Computed values

| Crystal | Case | Theory | r_Hf–O (bond cleaved in the reaction) [Å] | Bond order (Mayer) of the Hf–O bond broken on going from reactants to products | Interatomic distance for the Si–Si bond that undergoes cleavage [Å] | Mayer bond order of the Si-Si bond cleaved in the reaction | Separation of the hafnium and silicon atoms between which the reaction forms a bond [Å] | Hf-Si Mayer bond order (bond formed by the reaction) |
|---|---|---|---|---|---|---|---|---|
| reactant complex of the gas-phase reaction Hf(CH3O)3Cp + Si(OH)3(Si(OH)3) → Hf(Si(OH)3)(CH3O)2Cp + Si(OH)3(OCH3) | singlet; second reactant: a molecular model of an oxygen vacancy, which is an Si-Si bond; surface modeled: silica | ωB97X-D3(BJ) | 2.28 | 0.33 | 2.29 | 0.91 | 3.50 | 0.00 |